Q: What does DFT-r2SCAN give for Ca$_{2}$O$_{6}$SbY (No. 148)?
A: The centroid of the Ca-projected phonon DOS is 202 cm⁻¹, the centroid of the Y-projected phonon DOS is 205 cm⁻¹, the centroid of the Sb-projected phonon DOS is 248 cm⁻¹ and the centroid of the O-projected phonon DOS is 411 cm⁻¹.

Q: What does DFT-r2SCAN give for molybdenum oxide (MoO$_{3}$) (No. 33)?
A: The centroid of the Mo-projected phonon DOS is 282 cm⁻¹ and the centroid of the O-projected phonon DOS is 449 cm⁻¹.

Task: estimate the r²SCAN+rVV10 result for ordered CrSI$_{0.5}$Br$_{0.5}$ (No. 25).
Answer: centroid of the Cr-projected phonon DOS 231 cm⁻¹, centroid of the S-projected phonon DOS 277 cm⁻¹, centroid of the I-projected phonon DOS 91 cm⁻¹ and centroid of the Br-projected phonon DOS 116 cm⁻¹

Q: What does r²SCAN+rVV10 give for lanthanum copper selenide (LaCuSe$_{2}$) (No. 10)?
A: The centroid of the La-projected phonon DOS is 114 cm⁻¹, the centroid of the Cu-projected phonon DOS is 107 cm⁻¹ and the centroid of the Se-projected phonon DOS is 139 cm⁻¹.

Q: What does DFT-r2SCAN give for calcium gallium arsenide (CaGa$_{2}$As$_{2}$) (No. 166)?
A: The mean phonon frequency is 161 cm⁻¹, the Debye temperature from the mean lattice vibrational frequency is 309 K, the maximum phonon gap is 31 cm⁻¹, the zero-point energy is 30.0 meV atom⁻¹ and the c$_{v}$ at 298 K is 0.358 kJ/(kg K).

Q: What does r²SCAN+U give for B$_{2}$CaO$_{6}$V (No. 2)?
A: The centroid of the Ca-projected phonon DOS is 202 cm⁻¹, the centroid of the V-projected phonon DOS is 317 cm⁻¹, the centroid of the B-projected phonon DOS is 879 cm⁻¹ and the centroid of the O-projected phonon DOS is 501 cm⁻¹.

Task: estimate the DFT-r2SCAN result for titanium platinum indium antimonide (Ti$_{2}$Pt$_{2}$InSb) (No. 122).
Answer: centroid of the Ti-projected phonon DOS 226 cm⁻¹, centroid of the Pt-projected phonon DOS 121 cm⁻¹, centroid of the In-projected phonon DOS 148 cm⁻¹ and centroid of the Sb-projected phonon DOS 155 cm⁻¹

Task: estimate the r²SCAN+rVV10 result for platinum tin selenide (PtSnSe$_{4}$) (No. 12).
Answer: centroid of the Pt-projected phonon DOS 146 cm⁻¹, centroid of the Sn-projected phonon DOS 138 cm⁻¹ and centroid of the Se-projected phonon DOS 162 cm⁻¹

Q: What does r²SCAN+rVV10 give for cesium sodium tin phosphide (Cs$_{3}$Na$_{2}$SnP$_{3}$) (No. 64)?
A: The centroid of the Cs-projected phonon DOS is 56 cm⁻¹, the centroid of the Na-projected phonon DOS is 169 cm⁻¹, the centroid of the Sn-projected phonon DOS is 130 cm⁻¹ and the centroid of the P-projected phonon DOS is 204 cm⁻¹.

Q: What does r²SCAN+rVV10 give for Ag$_{2}$CdGeTe$_{4}$ (No. 82)?
A: The centroid of the Ag-projected phonon DOS is 79 cm⁻¹, the centroid of the Cd-projected phonon DOS is 95 cm⁻¹, the centroid of the Ge-projected phonon DOS is 175 cm⁻¹ and the centroid of the Te-projected phonon DOS is 108 cm⁻¹.

Task: estimate the DFT-r2SCAN result for lanthanum tungsten oxide (La$_{6}$WO$_{12}$) (No. 148).
Answer: centroid of the La-projected phonon DOS 139 cm⁻¹, centroid of the W-projected phonon DOS 175 cm⁻¹ and centroid of the O-projected phonon DOS 369 cm⁻¹

Q: What does DFT-r2SCAN give for UTiNb2O10 (Fddd)?
A: The centroid of the U-projected phonon DOS is 128 cm⁻¹, the centroid of the Ti-projected phonon DOS is 295 cm⁻¹, the centroid of the Nb-projected phonon DOS is 268 cm⁻¹ and the centroid of the O-projected phonon DOS is 417 cm⁻¹.

Task: estimate the DFT-r2SCAN result for Mg$_{2}$O$_{4}$Si (No. 227).
Answer: centroid of the Mg-projected phonon DOS 362 cm⁻¹, centroid of the Si-projected phonon DOS 567 cm⁻¹ and centroid of the O-projected phonon DOS 519 cm⁻¹

Q: What does DFT-r2SCAN give for the Th-Rh compound ThRh$_{2}$ (No. 194)?
A: The centroid of the Th-projected phonon DOS is 92 cm⁻¹ and the centroid of the Rh-projected phonon DOS is 105 cm⁻¹.

Task: estimate the DFT-r2SCAN result for CaFe2O4-type BaLa$_{2}$O$_{4}$.
Answer: centroid of the Ba-projected phonon DOS 97 cm⁻¹, centroid of the La-projected phonon DOS 136 cm⁻¹ and centroid of the O-projected phonon DOS 298 cm⁻¹

Q: What does r²SCAN+U give for CsFeMo2O8 (No. 147)?
A: The centroid of the Cs-projected phonon DOS is 57 cm⁻¹, the centroid of the Fe-projected phonon DOS is 241 cm⁻¹, the centroid of the Mo-projected phonon DOS is 297 cm⁻¹ and the centroid of the O-projected phonon DOS is 426 cm⁻¹.